First-principles data

A H_{i} center in LaLuCu4 [P6/mmm] was studied in DFT (r2SCAN), where its binding energy of one added H atom equals 0.44 eV, its volume that one added H atom takes up equals 3.1 Å³ and its change of the cell's net moment with one H atom added equals 0.00 μB. GdNpO4 [P4/mmm] was studied in DFT (r2SCAN) (remark: the magnetic order is undecided), where its largest atomic moment equals 6.87 μB, its magnetisation equals 1.36 T and its lead of parallel spins over the best other order equals 0.0 meV per magnetic atom. orthorhombic NaTaO3 [Pnma] was studied in G0W0@r2SCAN (with r2SCAN's spin-orbit coupling added), where its computed least direct gap by G0W0 with spin-orbit coupling equals 4.50 eV and its computed excess of the least direct gap over the band gap by G0W0 with spin-orbit coupling equals 0.00 eV. Be4WO7 [F-43m] was studied in DFT (r2SCAN), where its formation energy equals -2.72 eV per atom. U2Nb2O11 [C2/m] was studied in DFT (r2SCAN), where its volume equals 13.5 Å³ per atom. Within DFT (r2SCAN), LuNiSi [Pnma] is found to have a density of 9.11 g/cm³, an energy above competing phases of -36 meV/atom, a cohesive energy of 5.42 eV/atom and a states at Fermi level of 0.46 per eV per atom. PdCuZn2 [P4/mmm] was studied in DFT (r2SCAN), where its volume equals 13.2 Å³ per atom. Ru/Co3/Cu1/Ag1 at +0.5% strain was studied in Quantum ESPRESSO (ultrasoft), where its work function equals 4.62 eV and its cap's work of separation equals 3.83 J/m².